Compound  Symmetry  Method  Reflectance at 450 nm [%]  Reflectance at 550 nm [%]  Reflectance at 633 nm [%]  Reflectance at 650 nm [%]
tetragonal La₂Ni₄AgP₃  P4̄m2, #115  r²SCAN  45  46  45  45